DFT results

- olivine-type LiScSiO4: r2SCAN bulk modulus 113 GPa; vs measured: bulk modulus 118 GPa (olivine, single crystal, 300 K, isothermal, K' fixed at 4, high-pressure X-ray diffraction)
- Ra11Bi10 (Immm, No. 71): r2SCAN+rVV10 net magnetic moment 0.00 μB/atom
- ordered AgAlSe1.5S0.5 (C2, No. 5): HSE06 formation energy -0.80 eV/atom
- NdNiAl4 (Cmcm, No. 63): r2SCAN spin polarisation of the current, negative for the minority spin 0.00 %, lowest plasma frequency of any direction 3.17 eV, highest plasma frequency of any direction 4.92 eV, resistivity times mean free path 18.1 10⁻¹⁶ Ω m², resistivity times mean free path, along the best axis 13.0 10⁻¹⁶ Ω m², resistivity times mean free path, along the worst axis 30.0 10⁻¹⁶ Ω m²
- Mo3Rh4 (Immm): r2SCAN shear modulus 139 GPa, Young's modulus 360 GPa
- C15b ZrNi5: r2SCAN bulk modulus 197 GPa
- K2TeO4 (I4/mmm, No. 139): r2SCAN density 4.30 g/cm³, energy above competing phases 20 meV/atom, cohesive energy 3.73 eV/atom
- Ag7Cu(P2O7)4 (C2, No. 5): r2SCAN net magnetic moment 0.00 μB/atom
- (100) HfPdCu2 surface (Pmmn, No. 59): r2SCAN surface energy 1.81 J/m2
- Rb2CeF6 (Cmcm, No. 63), spin polarisation off: r2SCAN calculated band gap 2.94 eV
- spinel MgAl2S4: r2SCAN density 2.61 g/cm³, energy above competing phases 18 meV/atom, cohesive energy 4.34 eV/atom
- (131) Y3SnSe2 surface (C2/c, No. 15): r2SCAN surface energy 0.59 J/m2
- (112) LuAu2 surface (I4/mmm, No. 139): r2SCAN surface energy 1.30 J/m2
- rock-salt LaSe: PBEsol formation energy -2.03 eV/atom; vs measured: formation enthalpy -398.5 kJ/mol (298 K)
- Sc3Ge7 (Cmmm, No. 65): r2SCAN net magnetic moment 0.00 μB/atom
- YZr15Si16 (Cm, No. 8): r2SCAN volume 17.9 Å³/atom